First-principles data

| crystal | space group | theory | calculated band gap [eV] |
|---|---|---|---|
| SrTcO3 | C2/m | HISS | 2.19 |